CaCoSb2 [P4/nmm, No. 129], (100) surface, film thickness 8.5 Å by vdW-DF => density of states N(E) averaged over approximately E_F ± 0.2 eV 0.826 states/eV per atom, degree of spin polarisation around E_F -7.70 %, largest atomic spin magnetic moment 0.748 μ_B
TiTaW2 [F-43m, No. 216], (110) surface, film thickness 6.7 Å by r2SCAN => density of states N(E) averaged over approximately E_F ± 0.2 eV 1.216 states/eV per atom
Mg2Y3In [P4/mmm, No. 123], (110) surface, film thickness 10.6 Å by r2SCAN => density of states N(E) averaged over approximately E_F ± 0.2 eV 1.156 states/eV per atom
La2PtAl6Si4 [R-3m, No. 166], (10-11) surface, film thickness 10.8 Å by mBEEF => density of states N(E) averaged over approximately E_F ± 0.2 eV 0.279 states/eV per atom
VPt2S4Te2 [C2/m, No. 12] by r2SCAN (remark: doubtful) => density of states N(E) averaged over approximately E_F ± 0.2 eV 0.294 states/eV per atom, degree of spin polarisation around E_F 61.47 %
Ti2Ni3Cu3 [R32], (10-10) surface, 5.9 Å film by PBEsol => density of states N(E) averaged over approximately E_F ± 0.2 eV 0.829 states/eV per atom
Ag2Al [C2/m, No. 12], (100) surface, film thickness 4.9 Å by r2SCAN => density of states N(E) averaged over approximately E_F ± 0.2 eV 0.413 states/eV per atom
Y3AlSe2 [Immm, No. 71], (001) surface, film thickness 6.3 Å by LDA (remark: doubtful) => density of states N(E) averaged over approximately E_F ± 0.2 eV 0.560 states/eV per atom
Ti4GeC2Bi [P-6m2, No. 187], (11-20) surface, film thickness 6.3 Å by r2SCAN => density of states N(E) averaged over approximately E_F ± 0.2 eV 0.642 states/eV per atom
HfPtPd2 [Cmcm, No. 63], (001) surface, film thickness 4.6 Å by r²SCAN+SOC => density of states N(E) averaged over approximately E_F ± 0.2 eV 0.515 states/eV per atom
CaRhSn2 [Cmcm, No. 63] by r²SCAN+SOC => density of states N(E) averaged over approximately E_F ± 0.2 eV 0.380 states/eV per atom
Pt4Pd4Zn [I4/mmm, No. 139], (110) surface, film thickness 17.4 Å by HLE17 => density of states N(E) averaged over approximately E_F ± 0.2 eV 1.177 states/eV per atom
WCr [Imma], (001) surface, 17.0 Å film by HISS+SOC => density of states N(E) averaged over approximately E_F ± 0.2 eV 0.369 states/eV per atom
Hf3P [Cmcm, No. 63] by PBEsol => density of states N(E) averaged over approximately E_F ± 0.2 eV 0.684 states/eV per atom, VRH shear modulus G 63.16 GPa, Hill Young's modulus E_H 165.1 GPa, ν_H 0.307, longitudinal wave velocity of the polycrystalline aggregate 4.240 km/s, transverse acoustic velocity v_T in polycrystalline form 2.237 km/s
Ba3Sr2Pt, thin (100)-oriented layer, thickness t ≈ 9 Å (ordered-cell indices), La substitution at the outermost Ba sites by r2SCAN => density of states N(E) averaged over approximately E_F ± 0.2 eV 1.442 states/eV per atom
LaAuGaAl2 [Imm2] by WC => density of states N(E) averaged over approximately E_F ± 0.2 eV 0.266 states/eV per atom